## rhombohedral La₂ZnFeO₆ (R3̄)
r2SCAN+U results
magnetic moment: 0.4 μB per atom

## tetragonal CaY₃Pd₄ (P4/mmm)
r²SCAN results
imaginary dielectric function ε_2 (interband only) at 3 eV: 5.6
imaginary dielectric function ε_2 (interband only) at 5 eV: 8.9

## trigonal Nb₃ICl₇ (P3m1)
r2SCAN+rVV10 results
calculated min. direct gap: 0.67 eV
calculated E_gap with SO coupling: 0.48 eV

## orthorhombic CuAl (Pnma)
r²SCAN results
Cu 3d PDOS at E_F (states/eV/Cu atom): 0.058
Al 3p PDOS at E_F (states/eV/Al atom): 0.20